Calculated properties

SevenNet-0 (machine-learned potential) gives Al1 N5 Sc3 Y1 (Cm) a volume per atom of 11.5 A^3/atom. In the lab, GeS (Pnma) shows a formation enthalpy of -69 kJ/mol (298 K). LDA predicts that orthorhombic GeS (Pnma) has a ΔEf of -0.38 eV atom⁻¹. r2SCAN+D3(BJ) gives Hf2Sn2S3Te5 (Pm) a theoretical band gap Eg of 0.00 eV. HSE06@PBE predicts that a two-dimensional (2D) nanosheet of Bi1 Br4 Li1 (C2/m) (2L) has a theoretical band gap Eg of 3.27 eV. r²SCAN gives a neutral Zn vacancy (site 1 of 2) in CdZn2S3 (P3m1) (24-atom cell) a mean radial displacement of the defect's first coordination shell (positive outward) of -0.025 Å and a max. displacement of host atoms of 0.200 Å. RPBE predicts that the Cd1 Pb1 Se2 (11-20) surface (R-3m) (8.3 Å thin film) has an E_vac − E_CBM of 3.58 eV. WC gives Nb1 O7 Y3 (Cmcm) (remark: doubtful: it includes the strain energy of another functional's geometry) a ΔEf of -3.49 eV atom⁻¹. EAM (force field) predicts that Mo2 Ta1 W2 (Fmm2) (remark: without LO-TO splitting) has a highest Γ-point phonon frequency of 260 cm⁻¹. As measured, Ta2O5 (phase not stated) has a shear modulus of 58 GPa (effective C44 of textured sputtered film, surface acoustic waves) and a Young's modulus of 133 GPa (film, dual ion beam sputtered). r²SCAN predicts that Ta2O5 (Pbam) has a modulus of rigidity (Hill average) of 21.15 GPa and a VRH Young's modulus of 47.65 GPa. HSE06@PBE predicts that the (010) surface of Ga5AlP6 (Cm) (5.8 Å film) has a theoretical smallest valence-to-conduction band gap at the same k-point of 1.124 eV. LAK predicts that the (010) surface of BiSbSeTe2 (Cm) (6.4 Å film) has a theoretical smallest valence-to-conduction band gap at the same k-point of 0.311 eV. PET-OMAD-S (machine-learned potential) gives the triclinic ruthenium tetraphosphide (001) surface (4.6 Å thin film) a surface energy σ of 1.59 J/m^2. PBE predicts that the point defect W(Ta) in Al5 Ta1 Ti2 (P4/mmm) (site fraction 1/4) (remark: doubtful: it includes the strain energy of another functional's geometry) has a substitution energy E_sub of 0.60 eV. HSEsol gives the neutral point defect V(As) (site 5 of 6) in Al1 As2 Ga1 (P3m1) (36 atoms/cell) a theoretical highest occupied to lowest unoccupied eigenvalue gap of 0.000 eV. PBE+D3(BJ) gives the As2 Ga3 Sb1 (11-20) surface (P3m1) (6.3 Å thin film) a theoretical band gap Eg of 0.30 eV. MACE-MPA-0 (machine-learned potential) gives the neutral point defect Pa(Ir) (site 2 of 2) in Ir3 Pa1 (P4/mmm) (Ir-rich chemical potentials, 32 atoms per supercell, biaxial ε∥ = +2.4% in (001)) an E_form of 5.16 eV. In experiments on TiSi (Pnma), the formation enthalpy is -39.2 kcal/mol (orthorhombic). PBEsol gives FeB-type titanium monosilicide (Pnma) (remark: doubtful: it includes the strain energy of another functional's geometry) a ΔEf of -0.85 eV atom⁻¹. LDA gives a sheet of Ge2SSe (P21/m) (2 layers) a hole eff. mass (directional harmonic avg.) of 0.170 m_e. r2SCAN+D3(BJ) gives the point defect N(O) (site 1 of 6) in Al3 Ga1 O6 (Cm) (site fraction 1/18) (remark: doubtful: it includes the strain energy of another functional's geometry) a substitution energy E_sub of 5.04 eV. r²SCAN predicts that a neutral Ta-on-Si antisite (next to 3 Mo, 5 Si and 2 Ta) in TaWMoSi6 (Cm) (27-atom cell) has a mean radial displacement of the defect's first coordination shell (positive outward) of 0.052 Å and a max. displacement of host atoms of 0.087 Å. PBE gives the fcc technetium (001) surface (11.6 Å thin film) a surface energy σ of 2.99 J/m^2. PBE predicts that the Ge1 Ni2 Si1 (010) surface (Pmc2_1) (16.9 Å thin film) has a DOS near EF (about ±0.2 eV) of 0.438 states/eV per atom. rev-vdW-DF2 predicts that Fe substituting for Mo in WMoSe2Te2 (P-6m2) (1 in 4) has a theoretical highest occupied to lowest unoccupied eigenvalue gap of 0.034 eV. PBE+D3 predicts that the neutral point defect Sb(Ga) in Ga1 In3 P3 Sb1 (R3m) (32 atoms/cell) has a theoretical width of the largest electronic gap close to EF of 0.577 eV and a theoretical highest occupied to lowest unoccupied eigenvalue gap of 0.577 eV. r2SCAN+D3(BJ)+SOC gives the Ge2 Ru2 Th1 (100) surface (I4/mmm) (8.5 Å thin film) a DOS near EF (about ±0.2 eV) of 0.629 states/eV per atom. PET-OMAD-S+D3(BJ) (machine-learned potential) gives As1 Ga1 In1 P1 (Pmm2) a modulus of rigidity (Hill average) of 31.88 GPa, a VRH Young's modulus of 82.92 GPa, a VRH Poisson's ratio of 0.301, a longitudinal wave velocity of the polycrystalline aggregate of 4.647 km s⁻¹, a polycrystalline transverse sound velocity of 2.481 km s⁻¹ and a θD from the mean sound velocity of 289.0 K. r²SCAN predicts that the Ge1 Mo1 Si5 W2 (010) surface (Cm) (4.6 Å thin film) has a surface energy σ of 2.19 J/m^2. revTPSS gives face-centered cubic aluminum a DOS near EF (about ±0.4 eV) of 0.400 states/eV per atom. PW91 gives O4 Sn1 V1 (Cmmm) a net magnetic moment μ of 0.17 μB per atom. PBE+D3(BJ) gives a two-dimensional (2D) nanosheet of Bi4 Ge1 Se8 Sn1 a theoretical band gap Eg of 0.00 eV. revPBE gives the CsCl-type LiAg (110) surface (Pm-3m) (9.0 Å thin film) a DOS near EF (about ±0.2 eV) of 0.322 states/eV per atom. LDA predicts that the neutral point defect Al(Hf) in MgZn2-type HfAl2 (supercell of 36 atoms, under hafnium-rich conditions) (remark: doubtful: it includes the strain energy of another functional's geometry) has an E_form of 2.62 eV.